DFT (r2SCAN) gives BaRhAgH6 (F-43m) a calculated density of 5.42 g/cm^3, a formation energy with respect to competing phases of 103 meV/atom and a cohesive energy per atom of 3.02 eV per atom.